Q: What does r2SCAN+rVV10+SOC give for trigonal La2Au6Al (P-3m1, #164) (+0.8% [0001] uniaxial strain)?
A: The mean density of states in a window of roughly ±0.2 eV centred on E_F is 0.425 states/eV per atom.

Q: What does GGA-PBEsol give for BaMgNi5P2 (P4/mmm) (+1% uniaxial strain along [110], other dimensions held)?
A: The mean density of states in a window of roughly ±0.2 eV centred on E_F is 0.659 states/eV per atom, the E_strain is 0.405 meV atom⁻¹ and the uniaxial tensile stress (negative in compression) is 0.952 GPa.

Task: estimate the TM result for orthorhombic NbWCu2Rh2 (Imm2, #44).
Answer: mean density of states in a window of roughly ±0.2 eV centred on E_F 1.011 states/eV per atom

Task: estimate the r²SCAN result for triclinic Ag5Al2 (P-1, #2).
Answer: mean density of states in a window of roughly ±0.2 eV centred on E_F 0.256 states/eV per atom

Task: estimate the GGA-PBEsol result for B2 cobalt monosilicide (-1.6% [001] uniaxial strain).
Answer: mean density of states in a window of roughly ±0.2 eV centred on E_F 0.854 states/eV per atom, average Fermi velocity 2.549 10⁵ m/s, spin polarisation in the vicinity of the Fermi level -48.93 %, maximum site-projected spin moment 0.457 Bohr magnetons, E_strain -0.629 meV atom⁻¹ and uniaxial tensile stress (negative in compression) -0.281 GPa

Q: What does r²SCAN give for TiMoN2 (P-3m1)?
A: The mean density of states in a window of roughly ±0.2 eV centred on E_F is 0.331 states/eV per atom.

Task: estimate the r²SCAN result for tetragonal Nb3Si2 (P4/mbm, #127) (at a pressure of 5 GPa) (remark: doubtful: the average over energy may be far from the value at the Fermi level itself, and can even change the other way).
Answer: mean density of states in a window of roughly ±0.2 eV centred on E_F 0.633 states/eV per atom

Q: What does optB88-vdW give for trigonal CoMn (P3m1, #156)?
A: The mean density of states in a window of roughly ±0.2 eV centred on E_F is 1.475 states/eV per atom, the average Fermi velocity is 2.365 10⁵ m/s, the spin polarisation in the vicinity of the Fermi level is -1.02 % and the maximum site-projected spin moment is 1.017 Bohr magnetons.

Q: What does BEEF-vdW give for orthorhombic Ti2Cu3Ga (Cmmm, #65)?
A: The mean density of states in a window of roughly ±0.2 eV centred on E_F is 0.920 states/eV per atom, the spin polarisation in the vicinity of the Fermi level is 9.75 % and the maximum site-projected spin moment is 0.743 Bohr magnetons.

Task: estimate the GGA-PBEsol result for Sc4AlInSi4 (P4/m) (+4.5% shear strain between [110] and [001]).
Answer: mean density of states in a window of roughly ±0.2 eV centred on E_F 0.362 states/eV per atom, E_strain 10.48 meV atom⁻¹ and tangential stress 4.239 GPa

Q: What does GGA-PBEsol give for hexagonal MnGa2Al6 (P-62m, #189) (+2% [0001] uniaxial strain) (remark: doubtful)?
A: The mean density of states in a window of roughly ±0.2 eV centred on E_F is 0.367 states/eV per atom.

Q: What does PBEsol+SOC give for tetragonal americium oxychloride (P4/nmm, #129) (+1.5% [110] uniaxial strain) (remark: doubtful)?
A: The mean density of states in a window of roughly ±0.2 eV centred on E_F is 1.553 states/eV per atom.

Task: estimate the HSE result for SrAg2Pd (Cmcm).
Answer: mean density of states in a window of roughly ±0.2 eV centred on E_F 0.264 states/eV per atom

Q: What does HSE12 give for tetragonal Zn8Ge (I4/mmm, #139)?
A: The mean density of states in a window of roughly ±0.2 eV centred on E_F is 0.244 states/eV per atom.

Q: What does vdW-DF-cx give for tetragonal Sc3CoZn2 (P4/mmm, #123)?
A: The mean density of states in a window of roughly ±0.2 eV centred on E_F is 0.812 states/eV per atom and the maximum site-projected spin moment is 0.000 Bohr magnetons.

Q: What does r2SCAN+SOC give for orthorhombic Sc2GaSb (Cmcm, #63)?
A: The mean density of states in a window of roughly ±0.2 eV centred on E_F is 0.425 states/eV per atom.

Q: What does r2SCAN+rVV10 give for tetragonal LuTi2Ir2 (I4/mmm, #139)?
A: The mean density of states in a window of roughly ±0.2 eV centred on E_F is 0.861 states/eV per atom.

Task: estimate the rSCAN result for tetragonal TiFePtNi (P4mm, #99) (fixed MnFePtNi cell).
Answer: mean density of states in a window of roughly ±0.2 eV centred on E_F 0.994 states/eV per atom, average Fermi velocity 2.843 10⁵ m/s, spin polarisation in the vicinity of the Fermi level -54.42 % and maximum site-projected spin moment 3.038 Bohr magnetons

Task: estimate the r²SCAN result for CsCl-type rhodium aluminide (biaxial ε_∥ = -1.5%, (001) plane).
Answer: mean density of states in a window of roughly ±0.2 eV centred on E_F 0.298 states/eV per atom, average Fermi velocity 5.435 10⁵ m/s and E_strain 6.871 meV atom⁻¹

Q: What does GGA-PBEsol give for cubic Cs2RbRhO6 (Fm-3m, #225)?
A: The mean density of states in a window of roughly ±0.2 eV centred on E_F is 1.333 states/eV per atom.

Task: estimate the GGA-PBEsol result for monoclinic Ni3Si4 (C2/m, #12) (biaxial ε_∥ = +1.2%, (010) plane) (remark: doubtful: the k-mesh, or the interpolation on it, may be too coarse).
Answer: mean density of states in a window of roughly ±0.2 eV centred on E_F 0.323 states/eV per atom

Q: What does r2SCAN-L give for hexagonal RePt5 (P-62m, #189)?
A: The mean density of states in a window of roughly ±0.2 eV centred on E_F is 1.284 states/eV per atom.

Task: estimate the optB88-vdW result for orthorhombic Lu5BiTe4 (Immm, #71).
Answer: mean density of states in a window of roughly ±0.2 eV centred on E_F 0.497 states/eV per atom

Task: estimate the HSE result for monoclinic Y4CNS2 (P2/m, #10) (biaxial ε_∥ = -0.8%, (001) plane).
Answer: mean density of states in a window of roughly ±0.2 eV centred on E_F 0.192 states/eV per atom, E_strain 1.912 meV atom⁻¹ and average in-plane stress (tensile positive) -2.087 GPa